Q: What does rev-vdW-DF2 give for the reaction CH3* → CH2* + H* on Si-terminated TiSi(210) (axes b < c < a)?
A: The dTS(C-H), breaking bond is 1.71 Å, the imaginary frequency of the transition state (magnitude, rigid slab) is 1051 1/cm, the net adsorbate charge at the transition state from Bader analysis is -1.11 e and the ZPE correction to Ea,fwd is -0.17 eV.

Task: estimate the LDA result for La-substituted wurtzite Al0.67Sc0.33N (16.7% cation-site substitution) ((0001) layer biaxially strained by -2%, one quasi-random Al24Sc16La8N48 structure, one polar domain) (remark: not checked against measurements).
Answer: piezoelectric tensor element e33 1.90 C m⁻², piezoelectric tensor element e31 -0.84 C m⁻², piezoelectric tensor element e15 -0.71 C m⁻² and thin-film piezoelectric stress constant e31,f (clamped) -1.96 C m⁻²

Task: estimate the PBEsol ΔSCF on r2SCAN+rVV10 geometries result for a C atom (in C2H5O; bonded to 2 H, O and C) of reacted EtOH (split into C2H5O (on Zn) and H (on O)) on hydroxyl-covered wurtzite-type ZnO(0001) bearing 5.6 bridge-bonded OH groups per square nanometer (adsorbed at an areal density of 0.92/nm²) (remark: not checked against measurements; the slab has an unscreened polarization field; other products may be lower).
Answer: core-level C 1s binding-energy shift (relative to C bonded to 2 H, O and C in gaseous EtOH) -2.91 eV

Q: What does PBEsol + Boltzmann transport with a constant mean free path give for rock-salt LaTe (space group Fm-3m) (r2SCAN structure) (remark: not checked against measurements; without dispersion, so weakly bound layers or chains may lie too far apart)?
A: The transverse orbital magnetoresistance Δρ/ρ at Bλ = 100 T nm (averaged over three axes) is 0.45 %, the transverse orbital magnetoresistance Δρ/ρ at Bλ = 1000 T nm (averaged over three axes) is 8.7 %, the longitudinal orbital MR (three-axis average, field × mean free path = 100 T nm) is 0.28 % and the longitudinal orbital MR (three-axis average, field × mean free path = 1000 T nm) is 2.0 %.

Q: What does HSE06 on r2SCAN+rVV10 geometries give for rock salt ZnO with Be on 4.17% of the cation sites (stress-free, one quasi-random Zn46Be2O48 cell) (remark: the same calculation in r2SCAN+rVV10 missed its lab check)?
A: The ΔE relative to wurtzite is 291.6 meV per formula unit.

Q: What does PBEsol give for cubic OsAl (space group Pm-3m, cubic) (remark: not checked against measurements; uses lower magnetic states in which it wasn't relaxed)?
A: The energy of formation of a Schottky defect per formula unit in the dilute limit is 4.98 eV, the formation energy of a well-separated antisite pair is 2.21 eV, the E_f(V_Os + Os_i) at infinite separation is 7.81 eV and the E_f(V_Al + Al_i) at infinite separation is 9.35 eV.

Q: What does PBEsol give for an anatase TiO2 supercell of 16 formula units with 1 Ti replaced by Ba and 2 H added interstitially (lowest-energy configuration found, zero stress) (remark: the same calculation in r2SCAN+rVV10 missed its lab check; the rutile cell is partly reconstructed; the rutile cell can't hold a distortion that may lower it; these methods wrongly put other TiO2 phases below rutile)?
A: The ΔE vs. rutile is -105.5 meV per formula unit.

Task: estimate the HSE06 result for H_i–H_i in cubic yttrium(III) oxide (lowest formation energy configuration for each q) (remark: the pair may not be bound; not checked against measurements).
Answer: charge-state +2 relaxation volume, Fermi level pinned to the valence band edge 6.0 Å³, Ω_rel for q = +2 with EF at the conduction-band minimum 15.3 Å³, minimum dE_f/dε over defect orientations for biaxial tensile strain in the (001) plane, q = +2, EF at the VBM -99 meV/%, max. slope of formation energy vs. (001) biaxial tensile strain across orientational variants of the defect, q = +2, EF = VBM -36 meV/%, strain derivative of the defect formation energy for uniaxial stress along [110] (tensile strain positive), charge state +2, EF at the VBM, minimum over defect orientations -59 meV/% and maximum strain derivative of the defect formation energy over orientations, uniaxial tension along [110], charge state +2, Fermi level at the VBM -11 meV/%